DFT results

[AM05] ZrTiCo2Sb2 [#115] (remark: doubtful: it includes the strain energy of another functional's geometry): ΔE_mix vs. F-43m TiCoSb and F-43m ZrCoSb = 18.10 meV per atom